Simulation summary

Formula	Space group	Functional	Mean Fermi speed [10⁵ m/s]
Ge1 Li3	Fm-3m, no. 225	PW91	7.565